DFT results

Task: estimate the r²SCAN+D3(BJ)-ATM result for TaNbCu3Al3 in P4mm.
Answer: cell volume per atom 14.5 Å³/atom

Task: estimate the SevenNet-l3i5 (machine-learned potential) result for ordered Mg0.4Hg0.6Te in I-4m2, #119.
Answer: B0 34 GPa

Q: What does DFT (PBEsol) give for Pt2B in P6_3/mmc, #194 (+2.25% (0001) biaxial strain) (remark: without LO-TO splitting)?
A: The highest optical phonon frequency at Γ is 493 cm^-1.

Q: What does HSE12s give for MnP-type PtGe in Pnma?
A: The density of electronic states g(E) within roughly 0.2 eV on either side of the Fermi level is 0.191 states/eV per atom.